Computed values

- transformation of HF plus SiH(SiH₃)₃ into SiF(SiH₃)₃ plus H₂ under aqueous conditions, in pure water, 1 M undissociated molecules, continuum solvation only: r²SCAN-D4/SMD//B3LYP-D4 (remark: checked against only a few measurements; the continuum hydrates HF too weakly) reaction Gibbs energy Δ_rG at 25 °C -70.6 kJ/mol
- aqueous reaction H15FSi10 (SMILES F[SiH]1[SiH]2[SiH2][SiH]3[SiH2][SiH]([SiH2]2)[SiH2][SiH]1[SiH2]3) + H2O2 → H15FOSi10 (SMILES F[SiH]1O[SiH]2[SiH2][SiH]3[SiH2][SiH]([SiH2]2)[SiH2][SiH]1[SiH2]3) + H2O, in pure water, 1 M undissociated molecules, continuum solvation only: DLPNO-CCSD(T)/CBS//B3LYP-D4 plus ωB97M-V/SMD solvation (remark: checked against only a few measurements) reaction Gibbs energy Δ_rG at 25 °C -506.0 kJ/mol
- the aqueous reaction H2O + Ge(OH)(GeH3)3 → GeH4 + Ge(OH)2(GeH3)2, undissociated molecules at 1 mol/L in pure water, no explicit solvent: PBE0-D3(BJ)/SMD//B3LYP-D4 (remark: checked against only a few measurements) reaction Gibbs energy Δ_rG at 25 °C 0.5 kJ/mol
- the aqueous reaction H3PO4 + [Si(OH)3(OAl(OH)3)]⁻ → Si(OH)3(OP(O)(OH)2) + [Al(OH)4]⁻, undissociated molecules at 1 mol/L in pure water, no explicit solvent: ωB97M-V/SMD//B3LYP-D4 (remark: checked against only a few measurements) reaction Gibbs energy Δ_rG at 25 °C 31.3 kJ/mol, ΔE_elec of reaction 35.7 kJ/mol
- transformation of Si(OH)₂(NH₂)₂ plus H₂O into NH₃ plus Si(OH)₃(NH₂) under aqueous conditions, in pure water, 1 M undissociated molecules, continuum solvation only: ωB97M-V/SMD//B3LYP-D4 (remark: checked against only a few measurements) reaction Gibbs energy Δ_rG at 25 °C -47.7 kJ/mol, ΔE_elec of reaction -37.2 kJ/mol
- transformation of H₂O₂ plus GeHF₂(GeH₃) into H₂O plus GeF₂(OH)(GeH₃) under aqueous conditions, in pure water, 1 M undissociated molecules, continuum solvation only: PBE0-D3(BJ)/SMD//B3LYP-D4 (remark: checked against only a few measurements) reaction Gibbs energy Δ_rG at 25 °C -381.1 kJ/mol
- the aqueous reaction HF + Si(NH2)3(NHSiH3) → NH3 + SiF(NH2)2(NHSiH3), undissociated molecules at 1 mol/L in pure water, no explicit solvent: DLPNO-CCSD(T)/CBS//B3LYP-D4 plus ωB97M-V/SMD solvation (remark: checked against only a few measurements; the continuum hydrates HF too weakly) reaction Gibbs energy Δ_rG at 25 °C -92.8 kJ/mol
- transformation of SiH₂(CH₃)(SiH₂OH) plus HF into SiH₃(CH₃) plus SiH₂F(OH) under aqueous conditions, in pure water, 1 M undissociated molecules, continuum solvation only: DLPNO-CCSD(T)/CBS//B3LYP-D4 plus ωB97M-V/SMD solvation (remark: checked against only a few measurements; the continuum hydrates HF too weakly) reaction Gibbs energy Δ_rG at 25 °C -151.6 kJ/mol
- aqueous reaction H11N5Si3 (SMILES N[Si]1(N)N[SiH2]N[SiH2]N1) + H2O → Si(OH)(NH2)2(NHSiH2NHSiH2NH2), in pure water, 1 M undissociated molecules, continuum solvation only: r²SCAN-D4/SMD//B3LYP-D4 (remark: checked against only a few measurements) reaction Gibbs energy Δ_rG at 25 °C -36.2 kJ/mol
- transformation of HF plus SiH(OH)₂(OSiH₃) into SiH₃(OH) plus SiHF(OH)₂ under aqueous conditions, in pure water, 1 M undissociated molecules, continuum solvation only: r²SCAN-D4/SMD//B3LYP-D4 (remark: checked against only a few measurements; the continuum hydrates HF too weakly) reaction Gibbs energy Δ_rG at 25 °C -33.5 kJ/mol
- solution-phase reaction H₃PO₄ + InCl₂(NH₂)(H₂O) → NH₃ + P(O)(OH)₂(OInCl₂(H₂O)) with water as the solvent, in pure water, 1 M undissociated molecules, continuum solvation only: DLPNO-CCSD(T)/CBS//B3LYP-D4 plus ωB97M-V/SMD solvation (remark: checked against only a few measurements) reaction Gibbs energy Δ_rG at 25 °C 2.8 kJ/mol
- the aqueous reaction HCl + InCl2(NH2)(H2O) → NH3 + InCl3(H2O), undissociated molecules at 1 mol/L in pure water, no explicit solvent: PBE0-D3(BJ)/SMD//B3LYP-D4 (remark: checked against only a few measurements) reaction Gibbs energy Δ_rG at 25 °C -38.2 kJ/mol
- transformation of CH₃C(O)OOH plus SiH₂(OH)(SiH₂OH) into CH₃COOH plus SiH₂(OH)(OSiH₂OH) under aqueous conditions, in pure water, 1 M undissociated molecules, continuum solvation only: PBE0-D3(BJ)/SMD//B3LYP-D4 (remark: checked against only a few measurements) reaction Gibbs energy Δ_rG at 25 °C -544.8 kJ/mol
- conversion of SiF₃(OSiH₃) and H₂SO₄ to SiF₃(OS(O)₂(OH)) and SiH₃(OH) in aqueous medium, in pure water, 1 M undissociated molecules, continuum solvation only: ωB97M-V/C-PCM//B3LYP-D4 (remark: checked against only a few measurements) reaction Gibbs energy Δ_rG at 25 °C 50.3 kJ/mol
- transformation of H₃PO₄ plus GeH₂(SiH₃)₂ into P(O)(OH)₂(OGeH₂SiH₃) plus SiH₄ under aqueous conditions, in pure water, 1 M undissociated molecules, continuum solvation only: PBE0-D3(BJ)/SMD//B3LYP-D4 (remark: checked against only a few measurements) reaction Gibbs energy Δ_rG at 25 °C -0.7 kJ/mol
- aqueous reaction H13FSi9 (SMILES F[Si]12[SiH2][SiH]3[SiH2][SiH]([SiH2][SiH]1[SiH2]3)[SiH2]2) + H2O → H15FOSi9 (SMILES O[Si]1(F)[SiH2][SiH]2[SiH2][SiH2][SiH2][SiH]([SiH2]2)[SiH2]1), in pure water, 1 M undissociated molecules, continuum solvation only: LC-ωPBE-D3(BJ)/SMD//B3LYP-D4 (remark: checked against only a few measurements) reaction Gibbs energy Δ_rG at 25 °C -65.5 kJ/mol
- transformation of SiF₂(NH₂)(NHSiH₃) plus H₂O into SiH₃(NH₂) plus SiF₂(OH)(NH₂) under aqueous conditions, in pure water, 1 M undissociated molecules, continuum solvation only: ωB97M-V/C-PCM//B3LYP-D4 (remark: checked against only a few measurements) reaction Gibbs energy Δ_rG at 25 °C -37.2 kJ/mol
- transformation of H₂O plus GeCl₃(OGeH₃) into GeH₃(OH) plus GeCl₃(OH) under aqueous conditions, in pure water, 1 M undissociated molecules, continuum solvation only: LC-ωPBE-D3(BJ)/SMD//B3LYP-D4 (remark: checked against only a few measurements) reaction Gibbs energy Δ_rG at 25 °C 5.3 kJ/mol
- formation of [GaF(OH)₃]⁻ and NH₃ from [Ga(OH)₃(NH₂)]⁻ and HF in aqueous solution, in pure water, 1 M undissociated molecules, continuum solvation only: PBE0-D3(BJ)/SMD//B3LYP-D4 (remark: checked against only a few measurements; the continuum hydrates HF too weakly; continuum solvation is poor at so high a charge) reaction Gibbs energy Δ_rG at 25 °C -100.5 kJ/mol
- formation of [AlF(OH)₃]⁻ and NH₃ from [Al(OH)₃(NH₂)]⁻ and HF in aqueous solution, in pure water, 1 M undissociated molecules, continuum solvation only: PBE0-D3(BJ)/SMD//B3LYP-D4 (remark: checked against only a few measurements; the continuum hydrates HF too weakly; continuum solvation is poor at so high a charge) reaction Gibbs energy Δ_rG at 25 °C -138.0 kJ/mol
- the aqueous reaction H3PO4 + Si(OH)(OSiH3)2(NHSiH3) → SiH3(NH2) + Si(OH)(OSiH3)2(OP(O)(OH)2), undissociated molecules at 1 mol/L in pure water, no explicit solvent: PBE0-D3(BJ)/SMD//B3LYP-D4 (remark: checked against only a few measurements) reaction Gibbs energy Δ_rG at 25 °C -29.2 kJ/mol
- the aqueous reaction HOOCCOOH + Ta(O)(OH)2(OTa(O)(OH)2) → Ta(O)(OH)2(OC(O)(C(O)(OH))) + Ta(O)(OH)3, undissociated molecules at 1 mol/L in pure water, no explicit solvent: LC-ωPBE-D3(BJ)/SMD//B3LYP-D4 (remark: checked against only a few measurements) reaction Gibbs energy Δ_rG at 25 °C 17.0 kJ/mol
- transformation of H₂O₂ plus Ge(OH)₃(SGeH₃) into Ge(OH)₃(OOH) plus SH(GeH₃) under aqueous conditions, in pure water, 1 M undissociated molecules, continuum solvation only: ωB97M-V/C-PCM//B3LYP-D4 (remark: checked against only a few measurements) reaction Gibbs energy Δ_rG at 25 °C 18.7 kJ/mol
- aqueous reaction H13FSi9 (SMILES F[Si]12[SiH2][SiH]3[SiH2][SiH]([SiH2][SiH]1[SiH2]3)[SiH2]2) + H2O2 → H13FOSi9 (SMILES F[Si]12O[SiH2][SiH]3[SiH2][SiH]([SiH2][SiH]1[SiH2]3)[SiH2]2) + H2O, in pure water, 1 M undissociated molecules, continuum solvation only: LC-ωPBE-D3(BJ)/SMD//B3LYP-D4 (remark: checked against only a few measurements) reaction Gibbs energy Δ_rG at 25 °C -498.6 kJ/mol